Task: estimate the DFT (PBE) result for BaAg2SnS4(001) (I222, #23) (8.3 Å film).
Answer: EA 4.05 eV

Task: estimate the DFT (PBEsol) result for Ta2NbC3 (P-3m1, #164).
Answer: elastic stiffness coefficient c33 570.9 GPa and elastic stiffness coefficient c44 266.2 GPa

Task: estimate the DFT (PBE) result for Li2AgAlN2(100) (Pmn2_1, #31) (9.7 Å film) (remark: doubtful: the cells may differ in a second way, such as a distortion that only some of them made, so their differences needn't come from the stated change).
Answer: γ_surf 0.19 J/m²

Q: What does rigid-ion Morse (force field) give for the (001) surface of MgSiO3 (Pnma) (9.7 Å film)?
A: The γ_surf is 1.93 J/m².

Q: What does RPBE give for the (11-20) surface of WC-type TaC (P-6m2) (10.6 Å film)?
A: The calculated band-gap energy is 0.00 eV.

Task: estimate the PBE+D3(BJ) result for an atomically thin sheet of vanadium tetrafluoride (P2_1/c, #14) (2 layers).
Answer: energy of cleavage 0.17 J/m²

Task: estimate the DFT (PBEsol) result for a neutral Hf vacancy defect in HfTiGa4 (I-4m2, #119) (24-atom cell).
Answer: density of states within about 0.4 eV of the Fermi energy 0.384 states/eV per atom

Q: What does revPBE+D3(BJ) give for InGa2Al2As5 (I-4m2, #119) (remark: doubtful: it includes the strain energy of another functional's geometry)?
A: The formation energy from the elements is -0.29 eV per atom.